First-principles data

Cu2GaAlO4 (space group P2/m), neutral O interstitial, 32-atom cell, from the pure elements by PBE => ΔE<sub>f</sub> 0.6 eV